First-principles data

According to DFT (PBEsol), a sheet of MoReS2Se2 (-0.75% biaxial strain in its plane) has a near-Fermi-level density of states (DOS, window half-width ≈ 0.2 eV) of 0.456 states/eV per atom, a total energy per atom referenced to zero strain of 1.333 meV per atom and an average in-plane stress (tensile positive) of -0.941 N/m.
At the MS2 level, Ca₃GeAs [#221] shows a near-Fermi-level density of states (DOS, window half-width ≈ 0.2 eV) of 0.906 states/eV per atom, an arithmetic mean of the Voigt and Reuss shear moduli of 21.57 GPa, a Hill-averaged Young's modulus of 53.42 GPa, a C11 of 75.21 GPa, a C12 of 13.47 GPa and a C44 of 16.91 GPa.
According to DFT (PBEsol), L12 Ag₃Au has a near-Fermi-level density of states (DOS, window half-width ≈ 0.2 eV) of 0.261 states/eV per atom, an arithmetic mean of the Voigt and Reuss shear moduli of 35.68 GPa, a Hill-averaged Young's modulus of 98.23 GPa, a C11 of 158.9 GPa, a C12 of 119.5 GPa and a C44 of 53.10 GPa.
At the DFT (PBE) level, Ni₂PtCoFe₄ [#99] shows a near-Fermi-level density of states (DOS, window half-width ≈ 0.2 eV) of 1.126 states/eV per atom, a degree of spin polarisation around EF of -74.71 % and a highest spin magnetic moment among all atomic sites of 2.881 μ_B.
According to PW91, HfZr2CN2 [I4mm] (+1.6% biaxial strain in the (001) plane) has a near-Fermi-level density of states (DOS, window half-width ≈ 0.2 eV) of 0.280 states/eV per atom, a total energy per atom referenced to zero strain of 11.40 meV per atom and an average in-plane stress (σxx + σyy)/2 (tensile > 0) of 8.549 GPa.
At the DFT (PBEsol) level, Hf2ZrTiN4 [C2/m] (+3% shear strain between [001] and [010]) shows a near-Fermi-level density of states (DOS, window half-width ≈ 0.2 eV) of 0.356 states/eV per atom, a total energy per atom referenced to zero strain of 5.361 meV per atom and a shearing stress of 5.179 GPa.
At the DFT (PBE) level, Ni₂LuB₂C [#139] shows a near-Fermi-level density of states (DOS, window half-width ≈ 0.2 eV) of 0.495 states/eV per atom.
At the DFT (PBEsol) level, NbTiPb₂O₆ [#123] (under 10 GPa) shows a near-Fermi-level density of states (DOS, window half-width ≈ 0.2 eV) of 0.220 states/eV per atom.
At the r2SCAN meta-GGA level, MoNbCN [#156] (+1.5% uniaxial deformation along [0001]) shows a near-Fermi-level density of states (DOS, window half-width ≈ 0.2 eV) of 0.301 states/eV per atom and an average Fermi velocity of 3.512 10⁵ m/s.
According to MS2, NaLiFe2Bi2 [P4mm] has a near-Fermi-level density of states (DOS, window half-width ≈ 0.2 eV) of 0.379 states/eV per atom and a highest spin magnetic moment among all atomic sites of 2.156 μ_B.
At the PBE+D3(BJ) level, Ag₃Sb [#194] (remark: doubtful) shows a near-Fermi-level density of states (DOS, window half-width ≈ 0.2 eV) of 0.178 states/eV per atom.
According to GFN1-xTB (tight binding), a nanosheet of WZrS₂Se₂ has a near-Fermi-level density of states (DOS, window half-width ≈ 0.2 eV) of 0.962 states/eV per atom.
According to MS2, Cs2AgF4 [I4/mmm] (remark: doubtful: a missing or small moment may come from starting with too little spin, or none) has a near-Fermi-level density of states (DOS, window half-width ≈ 0.2 eV) of 0.473 states/eV per atom.
According to TPSS, CsCl-type FeCo has a near-Fermi-level density of states (DOS, window half-width ≈ 0.2 eV) of 0.660 states/eV per atom, a degree of spin polarisation around EF of -57.85 % and a highest spin magnetic moment among all atomic sites of 2.770 μ_B. As measured, it has an ordered moment of 2.9 μB (for Fe).
At the PBE+D3(BJ) level, GaCuO₂ [#107] (under 8 GPa) shows a near-Fermi-level density of states (DOS, window half-width ≈ 0.2 eV) of 0.286 states/eV per atom and an average Fermi velocity of 5.381 10⁵ m/s.
According to BLYP, CuNi [#187] (remark: doubtful) has a near-Fermi-level density of states (DOS, window half-width ≈ 0.2 eV) of 0.828 states/eV per atom, a degree of spin polarisation around EF of -20.54 % and a highest spin magnetic moment among all atomic sites of 0.157 μ_B.